| formula | symmetry | case | method | remark | result |
|---|---|---|---|---|---|
| GaAl$_4$B$_3$N$_8$ | #8 | - | DFT-r2SCAN | - | computed max. energy gap near E$_F$ 4.680 eV; computed energy separation between the highest filled and lowest empty states 4.680 eV |
| MgV$_2$O$_4$ | #156 | vanadium-site Ti (site 6 of 6), substitution level 1/12 | vdW-DF-cx | doubtful: it includes the strain energy of another functional's geometry | substitution energy E$_{sub}$ -1.81 eV |
| WMn2 | Fd-3m | neutral W vacancy, 24-atom cell | DFT-r2SCAN | - | density of states N(E) averaged over approximately E$_F$ ± 0.4 eV 1.192 states/eV per atom |
| Mg3CdSe4 | P-43m | neutral Cd vacancy, 32-atom cell | DFT (LDA) | - | total spin moment m$_s$ of the cell 2 Bohr magnetons; maximum site-projected spin moment 0.365 Bohr magnetons |